DFT results

IrCa2C (space group P4/mmm, #123) / r2SCAN / net moment: 0.10 μB per atom